First-principles data

Task: estimate the dielectric-dependent r²SCAN hybrid on r²SCAN geometries result for Cl on C's site at the Si core of the Frank partial of vacancy type in SiC [P63mc] (4H polytype, Burgers vector 1/4[0001], line along ⟨11-20⟩, fault plane (0001), lowest core structure found, one defect per 12.3 Å of line) (remark: the same calculation in r2SCAN missed its lab check in Si; an electronic state is unsure).
Answer: segregation energy from the bulk (charge state +3) to the dislocation core (charge state +1), Fermi level at mid-gap, sign chosen so that positive means attraction 2.99 eV

Task: estimate the r2SCAN result for Zn<sub>Hf</sub> in ordered Hf<sub>0.5</sub>Zr<sub>0.5</sub>O<sub>2</sub> [Pc, monoclinic] (total magnetic moment 1 μB for q = -1 and 0 μB for q = -2) (remark: one charge is never the lowest (negative U); this method missed its lab check).
Answer: (−/2−) double acceptor level above the valence band 0.37 eV and (−/2−) double acceptor level below the conduction band 4.09 eV

Task: estimate the r2SCAN result for an O atom (bonded to 2 Ga and 2 Zn; 2.53 Å from the defect) at interstitial H (charge +1; as a hydroxyl; nearest metals Ga at 2.4 Å, Ga at 2.4 Å, Zn at 2.6 Å, Zn at 2.7 Å and In at 2.8 Å) in a-In–Ga–Zn–O with cation ratio In:Ga:Zn = 1:2:1 (remark: not checked against measurements; a learned potential made the glass; without the cell's charged background, about 0.2 eV higher per unit of positive charge; with the core hole its sign may differ).
Answer: O 1s binding energy shift in the initial-state approximation, relative to the O mean in the pristine film 0.33 eV and defect-induced initial-state shift in the O 1s binding energy of the same atom 0.00 eV

Task: estimate the HSE06 result for the La<sub>Zr</sub>–Ti<sub>Zr</sub> pair in baddeleyite (ZrO<sub>2</sub>) (charge -2, spin 1/2, about C1 symmetry, nucleus: Ti with 7 O at 1.92 to 2.66 Å, part of the defect and with the most spin) (remark: transition-metal guests' couplings missed their lab check; the orbital term is left out, and may be large).
Answer: dipolar hyperfine constant T for ⁴⁷Ti (A∥ = a<sub>iso</sub> + 2T) -16.0 MHz

Task: estimate the PBEsol on rescaled r²SCAN geometries result for I trapped at a vacancy of Rh in RhSi [Pnma] (remark: not checked against measurements; the lowest interstitial has a host atom off its site, which may take a high barrier to reach; the small cell strains the interstitial, raising its energy).
Answer: base-10 logarithm of the number of vacancies per host atom needed to bind half of the iodine atoms at 100 °C -40.2, base-10 logarithm of the number of vacancies per host atom needed to bind half of the iodine atoms at 400 °C -22.3 and base-10 logarithm of the number of vacancies per host atom needed to bind half of the iodine atoms at 800 °C -14.0

Task: estimate the HSE06 on r²SCAN geometries result for an O atom (bonded to 2 In and 1 Zn; to 3 In and 1 Zn without the defect; 2.76 Å from the defect) at an O vacancy with one H 3.2 Å away (charge -1; as H on metal; the missing O was bonded to 1 In, 1 Ga and 1 Zn; the metals nearest to the vacant site are In at 1.7 Å, In at 2.0 Å, In at 2.3 Å, Zn at 2.3 Å and Zn at 3.7 Å) in a-In–Ga–Zn–O with cation ratio In:Ga:Zn = 5:1:6 (remark: such values missed their lab check; a learned potential made the glass; the structure isn't a minimum in HSE06; metals trap two of the electrons, and in HSE06 such forms are almost never as stable as charge +1).
Answer: ¹⁷O NMR quadrupolar coupling parameter C_Q 4.69 MHz

Task: estimate the HSE06 result for interstitial H near the interface of SiO2 on relaxed Si0.25Ge0.75(001) (1.5 Å into the amorphous SiO2 from interface 2, bonded to 1 O at charge +1, bonded to 1 Si at charge -1) (remark: one site in one model; its depth differs with its charge).
Answer: total spin moment in charge state -1 0.00 Bohr magnetons, shortest bond distance from the H atom, to a neighbouring Si, charge state -1 1.485 Å and partial charge of the hydrogen atom from intrinsic atomic orbitals, charge state -1 -0.20 e

Task: estimate the HSE06 result for Hg on C's site in C [Fd-3m] (charge -1, spin 1/2, about C3v symmetry, nucleus: C with 3 C at 1.49 Å and 1 Hg at 1.96 Å, with the most spin).
Answer: ¹³C hyperfine tensor eigenvalue with the smallest absolute value 15.6 MHz, intermediate-magnitude principal value of the ¹³C hyperfine tensor 15.6 MHz, largest-magnitude principal value of the ¹³C hyperfine tensor 174 MHz and core contribution to A<sub>iso</sub>(¹³C) -64.4 MHz

Task: estimate the transition-state theory on r²SCAN+rVV10 result for the etch step SOCl2(g) → Cl (on 1 Hf) + SOCl (on 1 Hf and 1 O), with the surface's O-Hf formed, and Hf-O parted (SOCl2 breaking its S-Cl bond) on pristine amorphous HfO<sub>2</sub> surface (lateral cell area of 1.19 nm²) (remark: not checked against measurements; one patch of a glass that a learned potential made).
Answer: log10 of the first-order rate constant in s⁻¹ for reaction of the adsorbed reactant at 25 °C 6.6, log10 of the first-order rate constant in s⁻¹ for reaction of the adsorbed reactant at 250 °C 8.9 and log10 of the first-order rate constant in s⁻¹ for reaction of the adsorbed reactant at 600 °C 10.1

Q: What does B3LYP-D4/C-PCM give for the second transition state in the aqueous cleavage of the Si-Si bond of Si(SiH3)3-SiH3 (a cluster model of silicon) by water (helped by H3PO4) (3 further explicit waters, etchant at 1 mol/L, associative path; at this point: Si-Si breaks)?
A: The Si–Si_LG distance (LG: leaving group) is 2.738 Å and the abs(ν<sub>imag</sub>) is 86 cm-1.

Task: estimate the PBEsol ΔSCF on r²SCAN+rVV10 geometries result for a C atom (bonded to O and 3 C) of intact adsorbed tBuOH on clean Ru(0001) (areal coverage of 0.99 per square nanometer) (remark: not checked against measurements).
Answer: core-level C 1s binding-energy shift (relative to C bonded to O and 3 C in gaseous tBuOH, after adding the adsorbate-free surface's work function) -0.35 eV

Q: What does HSE06 give for interstitial Mo in stibnite Sb2S3 [Pnma] (remark: a lower state may be missing; less sure for a partly filled d or f shell; a charge may not be stable; an unsure finite-size correction; this method missed its lab check)?
A: The (6+/5+) transition level above the valence band is 0.24 eV and the (6+/5+) transition level below the conduction band is 1.60 eV.